DFT results

amorphous InGaZnO4 generated with a cooling rate of 3 K/ps, In atom (bonded to 6 O; 3.88 Å from the defect) at an O vacancy holding two H (charge +2; as one H on metal and a hydroxyl; the missing O was bonded to 2 In and 1 Zn; nearest metals In at 2.1 Å, Zn at 2.1 Å, In at 2.2 Å, Ga at 2.9 Å and Zn at 3.4 Å) | DFT-r2SCAN (remark: not checked against measurements; a learned potential made the glass; without the cell's charged background, about 0.2 eV higher per unit of positive charge; with the core hole its sign may differ) | initial-state In 1s core-level binding energy shift relative to the In average in the defect-free film -0.03 eV | defect-induced initial-state shift in the In 1s binding energy of the same atom 0.09 eV